DFT results

Crystal	Symmetry	Theory	Conduction-band effective mass [mₑ]
Zn₂PtO₄	Cmmm, #65	DFT (PBEsol)	0.29